bare (100) face of TiN, reaction [C4H9S]* + InMe3 → Me* + [C4H9S]InMe2 (InMe3 = trimethylindium) at a full inhibitor layer of butanethiol (bound by BuSH → C4H9S* + ½ H2; 5.6 per nm²), 1.78 nm² supercell
functional: rev-vdW-DF2//r²SCAN+rVV10
remark: not checked against measurements; from a constrained structure, not a true saddle; the constraint may raise the top; the reference layer relaxed to a lower form
ΔETS (vs. separated reactants): 1.88 eV

Mo(110) with a (2×1) array of threefold-coordinated O adatoms at a coverage of 0.5 ML, reaction MoO2Cl2 → MoO2Cl* + Cl*, 1.12 nm² supercell
functional: optB88-vdW//r²SCAN+rVV10
remark: r2SCAN+rVV10 missed its lab check on barriers; a lower path may exist; its electronic state is in doubt; other bonds change too; the path was followed in a higher electronic state
ΔETS (vs. separated reactants): -1.81 eV

amorphous HfO2 with 6.7 OH per nm², reaction O-H* + HfCpCl3 → O-HfCl3* + CpH (HfCpCl3 = trichloro(cyclopentadienyl)hafnium) at a full inhibitor layer of aniline (bound by aniline + OH* → C6H6N* + H2O; 4.2 per nm²), 1.19 nm² cell
functional: r²SCAN+rVV10
remark: not checked against measurements; a surface atom is drawn up, over an unknown barrier; from a constrained structure, not a true saddle; one patch of a glass that a learned potential made; the inhibitors move aside, over an unknown barrier
ΔETS (vs. separated reactants): 3.14 eV
transition-state energy relative to the adsorbed state: 3.74 eV
ΔETS = ETS(with inhibitor) − ETS(without inhibitor), best site on each surface: 4.38 eV

clean ruthenium (0001) surface, reaction Ru(tmm)(CO)3 → C7H5O3Ru* + H* (by C-H scission; Ru(tmm)(CO)3 = tricarbonyl(trimethylenemethane)ruthenium) at a full inhibitor layer of pinacolborane (bound by HBpin → BC6H12O2* + ½ H2; 2.5 per nm²), 1.57 nm² supercell
functional: optB88-vdW//r²SCAN+rVV10
remark: not checked against measurements; the inhibitors move aside, over an unknown barrier; the top may be a constrained point on the way into the layer
ΔETS (vs. separated reactants): 1.39 eV
ΔETS = ETS(with inhibitor) − ETS(without inhibitor), best site on each surface: 4.11 eV

methylated amorphous SiO2 (a model of SiOCH), with 2.8 Si-CH3 and 1.4 OH per nm², reaction O-H* + Si(OH)(OtBu)3 → O-Si(OH)(OtBu)2* + tBuOH (Si(OH)(OtBu)3 = tris(tert-butoxy)(hydroxy)silane) at a full inhibitor layer of (dimethylamino)trimethylsilane (bound by SiMe3(NMe2) + H* → SiC3H9* + C2H7N; 0.7 per nm²), 1.45 nm² cell
functional: ωB97M-V//r²SCAN+rVV10
remark: not checked against measurements; one patch of a glass that a learned potential made; the slab may have a lower form
ΔETS (vs. separated reactants): 0.99 eV
transition-state energy relative to the adsorbed state: 2.03 eV
ΔETS = ETS(with inhibitor) − ETS(without inhibitor), best site on each surface: 0.95 eV
ΔE_rxn (separated reactants → adsorbed products): -0.50 eV
overall reaction energy, separated reactants to separated products: -0.04 eV

clean tungsten (110) surface, reaction HfCl4 → HfCl3* + Cl* at a full inhibitor layer of 1,2-ethanedithiol (bound by ethanedithiol → C2H5S2* + ½ H2; 3.4 per nm²), less one molecule per cell,, 1.48 nm² supercell
functional: r²SCAN+rVV10
remark: not checked against measurements; an unconfirmed saddle
ΔETS (vs. separated reactants): -2.27 eV
transition-state energy relative to the adsorbed state: 0.37 eV
ΔETS = ETS(with inhibitor) − ETS(without inhibitor), best site on each surface: 0.75 eV

clean copper (111) surface, reaction [C4H9S]* + HfCp(OMe)3 → OMe* + [C4H9S]Hf(C5H5)(OMe)2 (HfCp(OMe)3 = (cyclopentadienyl)trimethoxohafnium) at a full inhibitor layer of butanethiol (bound by BuSH → C4H9S* + ½ H2; 6.1 per nm²), 1.48 nm² supercell
functional: optB88-vdW//r²SCAN+rVV10
remark: not checked against measurements; a surface atom is drawn up, over an unknown barrier; an inhibitor lifts off the surface, over an unknown barrier; from a constrained structure, not a true saddle
ΔETS (vs. separated reactants): 2.75 eV
transition-state energy relative to the adsorbed state: 3.37 eV

bare cubic TaN(100), distorted, reaction Ru(EtCp)(NC4H4) → Ru(NC4H4)* + EtCp* (Ru(EtCp)(NC4H4) = (ethylcyclopentadienyl)(pyrrolyl)ruthenium), 1.54 nm² supercell
functional: r²SCAN+rVV10
remark: this method missed its lab check on barriers; a higher saddle may lie on the way; a structure isn't fully relaxed; crowded by its periodic images; its electronic state is in doubt; the ideal slab's distortion is peculiar to this cell
ΔETS (vs. separated reactants): -1.92 eV

Ru(0001) surface covered by disordered RuO2 with 3.8 OH/nm² (Ru native-oxide model), reaction O-H* + Ru(EtCp)2 → O-Ru(EtCp)* + EtCpH (Ru(EtCp)2 = bis(ethylcyclopentadienyl)ruthenium) at a full inhibitor layer of pyridine (bound by pyridine → pyridine*; 1.9 per nm²), less one molecule per cell,, 1.57 nm² supercell
functional: r²SCAN+rVV10
remark: not checked against measurements; one patch of a glass that a learned potential made
ΔETS (vs. separated reactants): 0.42 eV
transition-state energy relative to the adsorbed state: 1.84 eV
ΔETS = ETS(with inhibitor) − ETS(without inhibitor), best site on each surface: 0.14 eV
ΔE_rxn (separated reactants → adsorbed products): -0.22 eV
overall reaction energy, separated reactants to separated products: 1.16 eV

Si(100)-(2×1), with one H on each dimer atom, carrying the product of Si-H* + MoO2Cl2 → Si-MoO2Cl* + HCl (with one of its O inserted into a bond of the surface), reaction MoOCl(μ-O)* + H2 → MoHCl(OH)(μ-O)*, 1.18 nm² supercell
functional: HSE06-D3(BJ)//r²SCAN+rVV10
remark: not checked against measurements; a barrierless path may exist; a spin crossing wasn't calculated; a structure isn't fully relaxed; its electronic state is in doubt; the path was followed in a higher electronic state; the precursor's own reaction is doubtful
ΔETS (vs. separated reactants): 0.82 eV

a-Al2O3 with an OH site density of 7.2 sites/nm², reaction acetone → acetone* (bound by its C and its O, with one of the surface's OH pulled off it and onto the C in the product's settled form), 1.11 nm² supercell
functional: rev-vdW-DF2//r²SCAN+rVV10
remark: r2SCAN+rVV10 missed its lab check on barriers; a lower path may exist; one patch of a glass that a learned potential made; the slab has a lower form
ΔETS (vs. separated reactants): 0.07 eV

amorphous Si2N2O with 1.7 NH2, 3.4 OH and 3.4 NH per nm², reaction O-[C3H9Si]* + Hf(NMe2)4 → O-Hf(NMe2)3* + [C3H9Si]NMe2 (Hf(NMe2)4 = tetrakis(dimethylamido)hafnium) at a full inhibitor layer of (dimethylamino)trimethylsilane (bound by SiMe3(NMe2) + H* → SiC3H9* + C2H7N; 2.5 per nm²), 1.18 nm² cell
functional: rev-vdW-DF2//r²SCAN+rVV10
remark: not checked against measurements; an unconfirmed saddle; its edge-sharing tetrahedra may be unusually reactive; one patch of a glass that a learned potential made; the slab has a lower form
ΔETS (vs. separated reactants): 2.04 eV
transition-state energy relative to the adsorbed state: 2.59 eV

hydroxylated ZrO2(-111) in the monoclinic phase, with 4.5 bridging OH/nm², reaction Ru(acac)2(CO)2 → Ru(acac)2(CO)* + CO (Ru(acac)2(CO)2 = bis(acetylacetonato)dicarbonylruthenium), 1.33 nm² supercell
functional: r²SCAN+rVV10
remark: this method missed its lab check on barriers
ΔETS (vs. separated reactants): 0.69 eV

wurtzite-structure (B4) CoO(0001) with 5.7 bridging OH per nm², standing in for the native oxide of cobalt, reaction MoO2Cl2 → MoO2Cl* + Cl* at a full inhibitor layer of butanethiol (bound by BuSH + OH* → C4H9S* + H2O; 5.7 per nm²), less one molecule per cell,, 1.40 nm² supercell
functional: optB88-vdW//r²SCAN+rVV10
remark: not checked against measurements; from a constrained structure, not a true saddle; the top may be a constrained point on the way into the layer; this method nearly closes the oxide's gap
ΔETS (vs. separated reactants): -0.33 eV
ΔETS = ETS(with inhibitor) − ETS(without inhibitor), best site on each surface: 1.94 eV

a-Si3N4 with 4.3 NH2/nm² and 4.3 NH/nm², reaction N-H* + Ru(tmm)(CO)3 → N-Ru(CO)3(tmm·H)* (Ru(tmm)(CO)3 = tricarbonyl(trimethylenemethane)ruthenium) at a full inhibitor layer of 1,2-ethanedithiol (bound by ethanedithiol + NH2* → C2H5S2* + NH3; 3.4 per nm²), 1.16 nm² supercell
functional: r²SCAN+rVV10
remark: not checked against measurements; from a constrained structure, not a true saddle; its edge-sharing tetrahedra may be unusually reactive; one patch of a glass that a learned potential made; the reference layer relaxed to a lower form; the slab has a lower form; the true top may be higher
ΔETS (vs. separated reactants): 1.84 eV
ΔETS = ETS(with inhibitor) − ETS(without inhibitor), best site on each surface: 1.46 eV